Calculated properties

formula, space group, system, method, remark, result
Al₂InN₄Sc, #156, -, PBE, -, mh* (harmonic average over directions) 0.851 m_0; Hill shear modulus 66.46 GPa; E_Hill 174.4 GPa; second-order elastic constant C11 256.1 GPa; second-order elastic constant C12 105.7 GPa
GeO₆Si₂, #5, +1% (001) biaxial strain, r²SCAN, doubtful, mh* (harmonic average over directions) 3.266 m_0
CFKMnO₃, #187, -, LDA, not the ground state; doubtful, mh* (harmonic average over directions) 1.961 m_0
Al₂As₃Ga, #119, +3% (110) biaxial strain, PBEsol+D3, -, mh* (harmonic average over directions) 0.155 m_0; strain energy 13.01 meV atom⁻¹; mean in-plane stress (negative in compression) 2.931 GPa
BeP₂SSc₂, #187, under an applied pressure of 6 GPa, r²SCAN, -, mh* (harmonic average over directions) 0.381 m_0
Al₃As₄Ga₃P₂, #156, +3.38% shear deformation between [1-100] and [0001], PBE, -, mh* (harmonic average over directions) 0.206 m_0
LaLuO₈Ta₂, #5, +1% (001) biaxial strain, PBE, -, mh* (harmonic average over directions) 1.944 m_0; strain energy 1.299 meV atom⁻¹; mean in-plane stress (negative in compression) 1.775 GPa
SrPbHf2O6, P4/mmm, -, SCAN, doubtful, mh* (harmonic average over directions) 1.489 m_0
GaAlAsSb, R3m, +1.5% biaxial strain in the (0001) plane, PBEsol, -, mh* (harmonic average over directions) 0.095 m_0; strain energy 4.610 meV atom⁻¹; mean in-plane stress (negative in compression) 1.936 GPa
indium monosulfide (InS), -, "free-standing 2D crystal, +0.5% equibiaxial in-plane strain", PW91, -, mh* (harmonic average over directions) 0.565 m_0; strain energy 0.305 meV atom⁻¹; average in-plane stress (tensile positive) 0.170 N/m
InN₃ScY, #156, +4.5% shear deformation between [11-20] and [1-100], r²SCAN, -, mh* (harmonic average over directions) 0.457 m_0; strain energy 10.24 meV atom⁻¹; σ_shear 5.570 GPa
h-BN, P63/mmc, +2.4% biaxial strain in the (0001) plane, vdW-DF-cx, doubtful, mh* (harmonic average over directions) 0.907 m_0